Simulation summary

Cl substituting for Si at the coincidence interface of B20 CoSi(001) with two sheets of graphene, one solute per 0.77 nm² of interface, 4:15 surface-cell match, rotation angle 15°, graphene under 0.8% and -3% in-plane strain / r2SCAN+rVV10 (remark: not checked against measurements; an idealized interface, with no sites tried inside the graphene; r2SCAN probably overstates its magnetism; may not be fully relaxed; the host has moments that may be an artifact; the interface was relaxed in a higher electronic state) / free-surface segregation energy from a substitutional site in bulk CoSi (negative if bound) (solute on the graphene fracture surface): -1.87 eV
Cl substituting for Co at the coincidence interface of B20 CoSi(001) with TiN(001), area per solute 0.77 nm², supercell with 4:9 surface cells, rotation angle 0°, in-plane strains in TiN of -2.4% and -2.4% / r2SCAN (remark: not checked against measurements; an idealized interface, with no sites tried inside the TiN; r2SCAN probably overstates its magnetism; the host has moments that may be an artifact; the interface was relaxed in a higher electronic state) / EFS^seg, bulk CoSi substitutional site to CoSi fracture surface (negative if bound): -7.77 eV